Calculated properties

Formula & Symmetry & Functional & Hole effective mass (harmonic mean over directions) [m0] \\
\hline
Ba₂AlO₃Cl & P4/nmm, no. 129 & BEEF-vdW & 1.569 \\